First-principles data

Crystal; Symmetry; Case; Functional; Remark; Surface energy σ [J/m²]
Zn2NiO4(103) surface; #91; treated as non-magnetic; r2SCAN; may be polar; 1.54
Sc4Zr2Cu8Be12Zn3(100) surface; #12; -; r2SCAN; -; 2.02
K2LiGdH6(111) surface; #225; -; r2SCAN; -; 0.14
Cs2La2Ti3O10; P21/c; (100) surface; r2SCAN; -; 0.06
CuNiMn2S4(001) surface; #121; -; r2SCAN; -; 0.66
LiCu3ZnSi2S7(041) surface; #9; -; r2SCAN; may be polar; 0.57
τ-Co23B6(100) surface; -; -; r2SCAN; -; 2.71
Sr16Bi8Sc6InRhO48(001) surface; #2; -; r2SCAN; -; 1.12
LaAlBr6(01-1) surface; #2; -; r2SCAN; perhaps lowered by a distortion; 0.09
Ir5Ge3; Pbam; (031) surface; r2SCAN; -; 1.65
Heusler Ru2FeSn(110) surface; -; -; r2SCAN; -; 2.02
Hf2ReRh(110) surface; #225; -; r2SCAN; -; 2.57